DFT results

* dehydrated amorphous SiO2 surface exposing strained silicon atoms and bearing 1.4 free OH groups per square nanometer, C atom (bonded to H, 2 C and Mo; one of 12 alike) of intact adsorbed Mo(C6H6)2, coverage 0.69 per nm²: PBEsol ΔSCF on r²SCAN+rVV10 geometries (remark: not checked against measurements; one small patch, and a learned potential made the glass; the surface is metastable, as it has a lower form) core-level C 1s binding-energy shift (relative to C bonded to H, 2 C and Mo in gaseous Mo(C6H6)2) 1.11 eV